Relaxed structures from a DFT study of the gas-phase oxidative addition RuCl2(CO)2 + SiH2Cl2 → Ru(SiH2Cl)Cl3(CO)2

They can include metastable forms and fragments. Learned potentials proposed many of the starting structures.

A free molecule (2 C, 4 Cl, 2 H, 2 O, 1 Ru and 1 Si atoms, triplet), relaxed in ωB97X-D3(BJ):
12
pbc="F F F"
Ru 0.397 0.176 -0.149
C 2.562 1.587 -0.625
O 3.532 2.021 -0.99
C -0.337 1.374 1.291
O -0.769 2.029 2.099
Cl 1.044 -1.315 -1.753
Cl -0.834 1.445 -1.525
Cl 1.373 -0.907 1.552
Si -1.352 -1.416 -0.112
H -0.834 -2.73 0.296
H -2.055 -1.426 -1.404
Cl -2.725 -0.837 1.318

The reactants' complex (2 C, 4 Cl, 2 H, 2 O, 1 Ru and 1 Si atoms, singlet), relaxed in ωB97X-D3(BJ):
12
pbc="F F F"
Ru 0.595 -0.186 -0.365
C 0.821 -0.988 -2.011
O 0.953 -1.479 -3.028
C 2.198 -0.909 0.194
O 3.185 -1.349 0.546
Cl 1.61 1.8 -1.071
Cl -0.676 -1.979 0.493
Cl -1.682 0.908 -0.903
Si -1.902 0.998 1.152
H -2.663 -0.139 1.668
H -2.482 2.314 1.467
Cl 0.042 1.007 1.859

A free molecule (2 C, 4 Cl, 2 H, 2 O, 1 Ru and 1 Si atoms, triplet), relaxed in ωB97X-V:
12
pbc="F F F"
Ru 0.419 0.186 -0.158
C 2.505 1.542 -0.618
O 3.473 1.994 -0.967
C -0.322 1.379 1.286
O -0.754 2.035 2.095
Cl 1.087 -1.296 -1.772
Cl -0.807 1.473 -1.537
Cl 1.41 -0.891 1.55
Si -1.365 -1.414 -0.102
H -0.836 -2.729 0.301
H -2.06 -1.426 -1.402
Cl -2.751 -0.852 1.324
